compound	space group	case	theory	remark	result
monoclinic (P21/c) HfO2 with La on 6.25% of the cation sites and Ta on 6.25% of the cation sites	-	clamped to the polar phase's (001) plane at +2% biaxial strain, in its own lowest orientation, one quasi-random Hf28La2Ta2O64 cell	LDA	not checked against measurements	energy relative to the polar Pca21 film -61.0 meV per formula unit
tetragonal titanium trialuminide	I4/mmm	vacancy-mediated antimony diffusion, occupying the Al lattice site, associated with a missing Al atom	r²SCAN	-	Bader charge of Sb (in the lowest state) -1.68 e; magnetic moment of Sb (in the lowest state) 0 μB; relaxation volume (in the lowest state) 3.7 Å³; shortest Sb-Al distance (in the lowest state) 2.77 Å; shortest Sb-Ti distance (in the lowest state) 2.84 Å
o-Hf0.5Zr0.5O2 (Pca2_1) anion-codoped with N (3.12% of the anion sites) and F (3.12% of the anion sites)	-	stress-free, single Hf16Zr16O60N2F2 special quasirandom structure, collective polarization reversal through the nonpolar tetragonal intermediate	HSE06 on r²SCAN+rVV10 geometries	not checked against measurements	switching barrier 64.0 meV per formula unit
CHCHCH(ads) → C2H2(ads) + CH(ads) on NiAl(100) with Al termination	-	-	optB88-vdW//rev-vdW-DF2	not checked against measurements	reaction energy (each species adsorbed separately) 0.25 eV
TaSi2	P6222	interstitial P, under 1 bar of P2, if no compound forms	PBEsol on rescaled r²SCAN geometries	not checked against measurements	log10 of the solubility in P atoms per host atom (100 °C) -43.9; log10 of the solubility in P atoms per host atom (400 °C) -26.7; log10 of the solubility in P atoms per host atom (800 °C) -18.7
α-quartz silica	-	tin–potassium complex (Sn(Si)–K(i)), charge +1, atom: Sn with 4 O at 1.90 to 1.94 Å, part of the defect	r²SCAN	-	Bader charge of Sn (ground state) 2.52 e
amorphous mixed oxide of indium, gallium and zinc in the atomic proportions 1:3:6	-	nearest metal to an H on metal at an O vacancy holding one H (charge +1)	LAK on r²SCAN geometries	such values missed their lab check; a learned potential made the glass; some sites include a lasting rearrangement of the glass	size of the quadrupole coupling C_Q of ⁶⁷Zn (mean over 9 sites where that is Zn) 25.1 MHz; size of the quadrupole coupling C_Q of ⁶⁷Zn (lowest of 9 sites where that is Zn) 13.6 MHz; size of the quadrupole coupling C_Q of ⁶⁷Zn (highest of 9 sites where that is Zn) 58.9 MHz; scatter (1σ) of the size of the quadrupole coupling C_Q of ⁶⁷Zn (over 9 sites where that is Zn) 14.1 MHz; size of the quadrupole coupling C_Q of ⁷¹Ga (mean over 13 sites where that is Ga) 16.1 MHz; size of the quadrupole coupling C_Q of ⁷¹Ga (lowest of 13 sites where that is Ga) 7.7 MHz
low-density amorphous InGaZnO4 (5.53 g/cm³)	-	O atom (neighbours Ga at 1.82 Å (which has 4 O), Zn at 1.91 Å (3 O), Zn at 2.04 Å (5 O); 3.03 Å from the defect) at an O vacancy holding one H (charge -1; as H on metal; the missing O was bonded to 3 In and 1 Zn; nearest metals Zn at 2.1 Å, In at 2.3 Å, In at 2.5 Å, In at 2.5 Å and In at 2.8 Å)	LAK ΔSCF on r²SCAN geometries	not checked against measurements; a learned potential made the glass; it may ionize in a larger cell; metals trap two of the electrons, and in HSE06 such forms are almost never as stable as charge +1; without the cell's charged background, about 0.2 eV higher per unit of positive charge	core-level O 1s binding-energy shift (relative to its element's mean in the defect-free film) -0.63 eV